According to HSE06-D3(BJ)//r2SCAN+rVV10, the etch step (*O)2SiF2 + F(g) → (*O)SiF3 + *O• (F• breaking the Si-O back bond, from the Si side) on (0001) surface of α-quartz SiO2 with 9.7 F per nm² (in-plane supercell area: 1.44 nm2) (remark: this method missed its lab check on barriers; semilocal DFT tends to lower or remove radicals' barriers) has an activation energy from the adsorbed state of 0.61 eV, an apparent activation barrier relative to the separated reactants of 0.56 eV and a reverse barrier of 1.00 eV. At the r2SCAN+rVV10 level, the reaction H2O(g) → OH* + H* (dissociative adsorption; OH goes to the Ge adatom and H to the Ge rest atom) at an adatom and the nearest rest atom (bare Ge and bare Ge) on clean Ge(111)-2×2 with adatoms (1.66 nm² cell) (remark: this method missed its lab check on barriers) shows an activation energy from the adsorbed state of 0.59 eV, a relative energy of the transition state (zero = separated reactants) of 0.31 eV and a reverse barrier of 1.12 eV. According to RPBE//r2SCAN+rVV10, the reaction Si-H* + WCl5 → Si-WCl4* + HCl (ligand exchange on a hydrogen-ended surface) on Si(100)-(2×1), with one H on each dimer atom (1.18 nm² cell) (remark: not checked against measurements) has an activation energy from the adsorbed state of 1.21 eV, a transition state energy E_TS referenced to the non-interacting reactants of 1.70 eV, a back-reaction barrier from the surface-bound products of 0.30 eV and an overall ΔE‡ including the desorption step (greatest rise from any state to any that follows it) of 1.70 eV. At the r2SCAN+rVV10 level, the reaction O-H* + B(OEt)3 → O-B(OEt)2* + EtOH (first ligand exchange) on hydroxylated α-Al2O3(0001), with 15.3 bridging OH per nm² (computational cell spanning 1.37 nm^2) (remark: this method missed its lab check on barriers) shows an activation energy from the adsorbed state of 0.59 eV, a transition state energy E_TS referenced to the non-interacting reactants of -0.45 eV, a back-reaction barrier from the surface-bound products of 0.62 eV and an overall ΔE‡ including the desorption step (greatest rise from any state to any that follows it) of 0.85 eV. According to rev-vdW-DF2//r2SCAN+rVV10, the reaction O-H* + InMe3 → O-InMe2* + CH4 (first ligand exchange) on AlN(10-10) fully covered by OH on the top Al sites and H on the top N sites, one per site (0.93 nm² simulation cell) (remark: r2SCAN+rVV10 missed its lab check on barriers) has an activation energy from the adsorbed state of 0.59 eV, a relative energy of the transition state (zero = separated reactants) of -0.19 eV, a reverse barrier height with respect to the products in their adsorbed state of 1.59 eV and an E_a,overall incl. desorption (largest energy increase from any state to a later one) of 0.59 eV. According to rev-vdW-DF2//r2SCAN+rVV10, the reaction Cl* + AlMe2* → AlMe2Cl (ligand's removal by a reducing agent's fragment; following AlMe2Cl → AlMe2* + Cl*; the grafted Al is bonded to three Rh of the surface) on clean rhodium (111) surface (0.99 nm² simulation cell) (remark: not checked against measurements; its electronic state is in doubt; r2SCAN+rVV10's magnetism here may be an artefact) has an activation energy of 0.26 eV, a reverse barrier height with respect to the products in their adsorbed state of 0.12 eV and an E_a,overall incl. desorption (largest energy increase from any state to a later one) of 2.20 eV. At the HSE06-D3(BJ)//r2SCAN+rVV10 with a ωB97M-V cluster correction level, the etch step (*C)3Si• + COF2(g) → (*C)3SiF + COF(g) (the dangling bond taking F from COF2) on 4H-SiC(0001) surface with each topmost Si atom terminated by one H atom (lateral cell size: 0.98 nm²) (remark: r2SCAN+rVV10 missed its lab check on barriers; on the hexagonally stacked one of this polytype's two terraces; semilocal DFT tends to lower or remove radicals' barriers) shows an activation energy from the adsorbed state of 1.17 eV, a transition state energy E_TS referenced to the free reactants of 1.03 eV, an energy barrier for the back reaction from the adsorbed product complex of 2.66 eV and an effective activation energy E_a,eff (largest rise from any state to any subsequent state, desorption included) of 1.17 eV. According to RPBE//r2SCAN+rVV10, the etch step (*N)2(*NH)SiF + HF(g) + NH3(g) → (*N)2SiF2···*NH2 + NH3(g) (HF adding across the Si-N back bond (to *NH), with NH3 as the proton's relay) on β-Si3N4(0001) with surface densities of 6.0 NH2/nm² and 6.0 NH/nm² (in-plane supercell area: 1.50 nm2) (remark: r2SCAN+rVV10 missed its lab check on barriers) has a ΔE‡ relative to the initial state of 1.82 eV, an apparent activation barrier relative to the separated reactants of 1.19 eV, a barrier for the reverse step, starting from an intermediate of 0.98 eV and an E_a,overall (largest rise from any state to a later one, incl. desorption) of 1.82 eV.